Calculated properties

Within r²SCAN, monoclinic MnFe₃PdNi [Pm] (remark: doubtful: it includes the strain energy of another functional's geometry) is found to have a formation enthalpy of 0.09 eV/atom. cubic KFeO₃ [Pm3̄m] was studied in r²SCAN, where its density equals 4.256 g/cm3, its average distance from each atom to its closest neighbor equals 2.069 angstrom, its unit cell dimension a equals 3.821 angstrom and its mean interatomic distance between iron and its 6 nearest neighbouring atoms equals 1.910 angstrom. monoclinic ordered Zr₀.₅Ti₀.₅Te₀.₂₅S₀.₂₅Se₁.₅ [Pm] (1 + 1 superlattice) was studied in revTPSS (remark: doubtful: it includes the strain energy of another functional's geometry), where its formation enthalpy equals -1.22 eV/atom. tetragonal CoGe₂ [I4/mcm] was studied in HSE (remark: doubtful: it includes the strain energy of another functional's geometry), where its formation enthalpy equals 0.10 eV/atom.